Density: calculated and measured

Mn7C3 (Pnma): calculated: r²SCAN 6.83 g/cm³ | measured: 7.35 g/cm³ (X-ray density); 7.356 g/cm³ (X-ray)
Nd2SiO4Se (Pbcm): calculated: r²SCAN 6.18 g/cm³ | measured: 6.246 g/cm³ (orthorhombic, 111 K, calculated from X-ray cell)
ZnMn2O4 (I41/amd): calculated: GGA-PBEsol 5.326 g/cm³; HSE 5.25 g/cm³; r²SCAN 5.28 g/cm³; r2SCAN+rVV10 5.34 g/cm³; r2SCAN+U 5.24 g/cm³; r2SCAN+U+rVV10 5.29 g/cm³; GGA-PBE 5.12 g/cm³ | measured: 5.23 g/cm³ (hetaerolite, calculated from X-ray cell); 5.18 g/cm³ (hetaerolite); 5.2 g/cm³ (hetaerolite); 5.252 g/cm³ (hetaerolite, X-ray density)
LaCrO3 (Pnma): calculated: r2SCAN+rVV10 6.83 g/cm³; GGA-PBE 6.66 g/cm³; HSE 6.79 g/cm³; r²SCAN 6.76 g/cm³; r2SCAN+U 6.73 g/cm³ | measured: 6.74 g/cm³ (perovskite)
OsSi2 (Cmce): calculated: r²SCAN 9.66 g/cm³; r2SCAN+rVV10 9.7 g/cm³ | measured: 9.66 g/cm³ (orthorhombic)
zircon-type USiO4: calculated: r2SCAN+U 7.14 g/cm³; r²SCAN 7.17 g/cm³; GGA-PBEsol 7.278 g/cm³ | measured: 7.155 g/cm³ (coffinite (zircon type), 298 K, X-ray diffraction)
Hg3Se2Cl2 (I213): calculated: HSE06+D3 7.53 g/cm³; r²SCAN 7.12 g/cm³; GGA-PBE 6.72 g/cm³; HSE 6.92 g/cm³; r2SCAN+rVV10 7.42 g/cm³ | measured: 7.65 g/cm³ (cubic, X-ray density)
KTaO3 (Pm-3m): calculated: HSE06+D3 7.17 g/cm³; LDA 7.156 g/cm³; GGA-PBE 6.808 g/cm³; GGA-PBEsol 7.006 g/cm³; HSEsol 7.16 g/cm³; r²SCAN 7.01 g/cm³; r2SCANh 7.06 g/cm³; HSE 7.03 g/cm³ | measured: 7.015 g/cm³ (cubic, single crystal); 7.022 g/cm³ (cubic perovskite, calculated from crystal structure)
Nd4S3Br6 (C2/c): calculated: r2SCAN+rVV10 5.32 g/cm³ | measured: 5.35 g/cm³ (single crystal, measured density)
chalcopyrite LiInTe2 (I-42d): calculated: HSE 4.72 g/cm³; r2SCAN+rVV10 4.79 g/cm³; GGA-PBEsol 4.826 g/cm³; rev-vdW-DF2 4.67 g/cm³; HSEsol 4.83 g/cm³; r²SCAN 4.69 g/cm³; GGA-PBE 4.593 g/cm³ | measured: 4.87 g/cm³ (tetragonal)
fredrikssonite (Mg2MnO2(BO3)): calculated: r2SCAN+U 3.78 g/cm³ | measured: 3.84 g/cm³ (fredrikssonite, measured specific gravity, natural mineral); 3.8 g/cm³ (fredrikssonite, calculated from X-ray cell)
K3Li2Nb5O15 (P4bm): calculated: r²SCAN 4.27 g/cm³ | measured: 4.3 g/cm³ (tungsten bronze, single crystal); 4.42 g/cm³
Ce5Si3 (I4/mcm): calculated: r²SCAN 6.52 g/cm³ | measured: 6.079 g/cm³ (X-ray)
orthorhombic CaCl2 (Pnnm): calculated: GGA-PBEsol 2.249 g/cm³; r²SCAN 2.19 g/cm³; GGA-PBE 2.111 g/cm³; r2SCAN+rVV10 2.24 g/cm³; HSE 2.14 g/cm³ | measured: 2.15 g/cm³ (hydrophilite); 2.1 g/cm³ (298 K); 2.22 g/cm³ (orthorhombic)
cubic Laves phase TiBe2: calculated: GGA-PBE 3.3 g/cm³; r²SCAN 3.29 g/cm³; GGA-PBEsol 3.37 g/cm³ | measured: 3.23 g/cm³; 3.262 g/cm³ (X-ray density); 3.21 g/cm³ (powder, pycnometry)
NaO4I (I41/a): calculated: LDA 4.622 g/cm³ | measured: 4.12 g/cm³ (tetragonal, single crystal); 4.17 g/cm³; 4.174 g/cm³ (scheelite type, single crystal, X-ray density, X-ray diffraction)